First-principles data

GeO (Imm2), sheet, 2 layers / r²SCAN+rVV10 (remark: doubtful) / direction-averaged hole mass m_h (harmonic mean) 3.076 m0
Zr3TiS8 (No. 166) / HSE06+D3 / mean atomic volume 22.8 Å3/atom
CsKCd2P2 (No. 12) / PBEsol / calculated bandgap energy 0.33 eV
YScSe2 (No. 8) / r2SCAN / mean atomic volume 22.3 Å3/atom
breyite (CaSiO3) (No. 2), hydrogen on the oxygen site (site 1 of 9), 1/36 substitution / LDA (remark: doubtful) / total spin moment per cell 0.001 Bohr magnetons / maximum local spin moment 0.000 Bohr magnetons
HfTa4Ir5 (P4/mmm), (110) surface, 8.1 Å film / r2SCAN / density of states within about 0.2 eV of the Fermi energy 0.793 states/eV per atom
MgCu2Zn4 (R-3m), (0001) surface, 12.4 Å film / HISS / calculated bandgap energy 0.00 eV
(100)-oriented Cu2GeS3 surface (No. 44), slab thickness = 7.5 Å / r2SCAN / mean nearest-neighbour (NN) spacing 2.212 angstrom / vertical distance between the film's topmost and bottommost nuclei 6.138 angstrom / smallest interatomic separation 2.168 angstrom
CsKPH (No. 156) / AFQMC / cohesive energy E_c 2.233 eV/atom
Mg2LaPt2 (No. 123), neutral antisite lanthanum on the magnesium sublattice, 30-atom supercell / HSE12s / density of states within about 0.4 eV of the Fermi energy 0.485 states/eV per atom
Sc5Ni2Sn (No. 69), neutral scandium vacancy (3-fold site), 32-atom supercell / HSE06 / density of states within about 0.4 eV of the Fermi energy 0.753 states/eV per atom
ZrSe (No. 129) / r2SCAN / a 3.653 angstrom / lattice constant c 6.259 angstrom / ρ_calc 6.768 g/cm3 / mean nearest-neighbour (NN) spacing 2.744 angstrom / mean separation ⟨d⟩ between selenium and its 6 closest neighbors 2.872 angstrom
Zr4Sb2AsP (P-3m1), neutral Sb vacancy, 32-atom cell / r²SCAN+SOC / density of states within about 0.4 eV of the Fermi energy 0.392 states/eV per atom
Ba3InSe4Cl (No. 140), neutral indium vacancy, 36-atom supercell / BLYP / total spin moment per cell 1 Bohr magnetons / maximum local spin moment 0.422 Bohr magnetons
Ti3PtO (No. 140) / BEEF-vdW (remark: doubtful: it includes the strain energy of another functional's geometry) / heat of formation -1.46 eV/atom
Sn2Si4C5Ge (P2), neutral Ge-on-Sn antisite, 24-atom cell / mBJ / calculated largest gap near E_F 0.645 eV / calculated energy gap between occupied and unoccupied states 0.645 eV
Zr3Ti4NiSi8 (No. 6), neutral silicon vacancy (site 1 of 8), 32-atom supercell / r²SCAN+rVV10 / density of states within about 0.4 eV of the Fermi energy 0.570 states/eV per atom
Fe3CoPtNi3 (No. 69) / EAM (force field) / incompressibility 168 GPa
Ta2Co (No. 140), sodium on the tantalum site, 1/16 substitution / WC / density of states within about 0.4 eV of the Fermi energy 0.979 states/eV per atom
(110)-oriented Mn2Fe3Pt2Ni3 surface (No. 99), slab thickness = 5.5 Å / r²SCAN+rVV10 (remark: not the ground state; doubtful: it includes the strain energy of another functional's geometry) / γ_surf 2.31 J/m²
HfMoSn2Se8, sheet / PBEsol / electron work function 5.49 eV
HfZrNb2N4 (No. 2), sulfur on the nitrogen site (next to 1 Hf, 3 Nb and 2 Zr), 1/16 substitution / HSE06 / substitution energy 2.03 eV
Sc2Ni2O7 (No. 227), palladium on the nickel site, 1/8 substitution / PBEsol / calculated largest gap near E_F 0.637 eV / calculated energy gap between occupied and unoccupied states 0.637 eV
Ti3Fe8Al (P3m1), Ta substituting for Ti (next to 1 Al, 12 Fe and 3 Ti), 1 in 9 / r2SCAN (remark: doubtful) / a 4.817 angstrom / lattice constant c 7.817 angstrom / average nearest-neighbor distance at the 16-coordinate dopant site 2.851 angstrom / change in average atomic volume 0.030 %